Simulation summary

We ran HSE06 on r²SCAN geometries on the metal with the most spin at an O vacancy (charge +1) in a-GaZnO (Ga:Zn = 1:5) (remark: not checked against measurements; a learned potential made the glass; this method's Ga and In couplings were 30 to 70% too small in two measured radicals; the isotropic part lacks core polarization; such forms are almost never the stable ones; some sites aren't minima in HSE06; some sites have a separate and much higher structure than the next lower charge's) and found that its A_iso(⁶⁹Ga), averaged over 17 sites where that is Ga is 1408 MHz, its isotropic ⁶⁹Ga hyperfine coupling, lowest of 17 sites where that is Ga is 503 MHz, its highest isotropic ⁶⁹Ga hyperfine coupling constant among 17 sites where that is Ga is 2111 MHz and its scatter (1σ) of the isotropic ⁶⁹Ga hyperfine coupling over 17 sites where that is Ga is 538 MHz.
When a Ga atom (neighbours O at 1.87, 1.89, 1.93, 1.99 and 2.01 Å; nearest metal Zn at 2.80 Å; 3.84 Å from the defect) at an O vacancy holding one H (charge 0; as H on metal; the missing O was bonded to 2 Ga and 1 Zn; nearest metals Ga at 1.7 Å, Zn at 2.0 Å, Ga at 2.3 Å, Zn at 3.2 Å and Ga at 3.3 Å) in a-InGaZnO (In:Ga:Zn = 1:3:6) is calculated with HSE06 on r²SCAN geometries (remark: not checked against measurements; a learned potential made the glass; this method's Ga and In couplings were 30 to 70% too small in two measured radicals; the isotropic part lacks core polarization; this form is never the stable one in HSE06), the Fermi contact term of the ⁶⁹Ga nucleus is 70.0 MHz, the ⁶⁹Ga principal hyperfine coupling (smallest in magnitude) is 66.6 MHz, the principal value of A(⁶⁹Ga) with the second-largest magnitude is 66.9 MHz and the ⁶⁹Ga hyperfine tensor eigenvalue of greatest magnitude is 76.6 MHz.